DFT results

Calculations on Y2Pt6B in Fm-3m (on the lattice of Y2Ni6B) with PBEsol yield a density of states within about 0.2 eV of the Fermi level of 0.656 states/eV per atom.

With HSE06+BSE, we obtain for CsRbO in #216 a binding energy of the lowest direct exciton of 0.685 eV.

With LDA, we obtain for RhAgCaH6 in #216 a theoretical smallest direct gap of 3.054 eV.

Calculations on Ti6C in #162 with GFN1-xTB (tight binding) (remark: without LO-TO splitting) yield a highest zone-center phonon of 448 cm⁻¹.

Calculations on ZnAuZrMg in #216 (on the lattice of MgZrAuAg) with PBEsol yield a lowest optical phonon at the zone centre (negative if imaginary) of 93.74 cm⁻¹.

With PET-OMat-S (machine-learned potential), we obtain for MgAl2GeN4 in I-42m a bulk modulus of 170 GPa.

Calculations on Zn3HgBeS3Te2 in #8 with r2SCAN+rVV10 yield an electron effective mass of 0.16 electron masses.

With r2SCAN+rVV10, we obtain for Pb2Fe2OS2F2 in I4/mmm (-1% biaxial strain in the (001) plane) a largest spin moment on one atom of 3.395 μB.